| Formula | Symmetry | Case | Functional | Remark | Result |
|---|---|---|---|---|---|
| trigonal Mg$_2$Zn$_4$S$_3$Te$_3$ | P3m1, #156 | Va$_{\mathrm{Te}}^{×}$ defect (site 3 of 3), 36-atom cell, μ$_i$ = μ$_i$(pure element) | LDA | doubtful: it includes the strain energy of another functional's geometry | formation energy E$_f$ 3.51 eV |
| Ca2MgP2O8 | R-3m | - | MACE-MPA-0 (machine-learned potential) | doubtful: the cell and its end members may not have kept one structure | alloy formation enthalpy from the R$\bar{3}$m parent compounds Ca$_3$P$_2$O$_8$ and Mg$_3$P$_2$O$_8$ 30.19 meV atom⁻¹ |
| monoclinic WSTe | Cm, #8 | nanosheet, 1 ML | LDA | doubtful | CBM depth below vacuum 4.07 eV |
| rock-salt NbC(110) surface | Fm$\bar{3}$m, #225 | 11.0 Å thick film | PBEsol | - | mean density of states in a window of roughly ±0.2 eV centred on E$_F$ 0.392 states/eV per atom |
| rhombohedral GaBSb$_2$(11$\bar{2}$0) surface | R3m, #160 | 8.0 Å thick film | LDA | - | VBM depth below vacuum 4.75 eV |
| H2CrO2 | Cmc21 | - | r2SCAN+rVV10 | not the ground state | lattice parameter a 3.046 angstrom; cell parameter along the b axis 10.51 angstrom; length of lattice vector c 5.575 angstrom; ρ 3.199 g/cm3; mean nearest-neighbour (NN) spacing 1.183 angstrom; average interlayer spacing 5.257 angstrom |
| MnNiTi2O6 | R3, rhombohedral | neutral vacant Mn site, 40-atom host supercell | HSEsol | - | theoretical gap between the highest occupied and lowest unoccupied levels 1.111 eV; net spin magnetisation per cell 5 Bohr magnetons; maximum atom-resolved spin moment 3.992 Bohr magnetons |
| delta-MoN | P6$_3$mc, #186 | Va$_{\mathrm{Mo}}^{×}$ defect (site 2 of 2), simulation box of 32 atoms | LAK | - | mean density of states in a window of roughly ±0.4 eV centred on E$_F$ 0.391 states/eV per atom |
| RbKSeBr3Cl3 | R3m | - | HSEsol | - | theoretical band gap E$_g$ 2.68 eV |
| tetragonal HfTa$_2$C$_3$(001) surface | I4/mmm, #139 | 20.2 Å thick film | PBEsol | - | work function φ 3.66 eV |
| rhombohedral MgZnSn$_2$O$_6$ | R3, #146 | - | PBEsol | - | K$_0$ 156 GPa |
| cubic Si$_7$C | P$\bar{4}$3m, #215 | C$_{\mathrm{i}}^{×}$ defect, in the silicon-rich limit, using a cell of 32 atoms | PET-OMAD-S (machine-learned potential) | - | formation energy E$_f$ 0.60 eV |
| rhombohedral YAlO$_3$(11$\bar{2}$0) surface | R$\bar{3}$c, #167 | 5.3 Å thick film | BLYP | - | CBM depth below vacuum 1.82 eV |
| monoclinic PdAu$_3$(100) surface | C2/m, #12 | 14.1 Å thick film | PBE | - | E$_{surf}$ 0.91 J/m^2 |
| trigonal Pb$_2$SSe | P3m1, #156 | - | PBEsol | - | average volume per atom 33.2 Å³/atom |
| Pb$_3$Si$_2$C$_3$ | - | As$_{\mathrm{Pb}}$ defect (next to 1 C) in a sheet, 16.7% As doping | PBE | - | thickness t measured between outermost atomic centres 11.93 angstrom; mean distance between the dopant and the closest atom 2.060 angstrom; relative change in area per atom -0.869 % |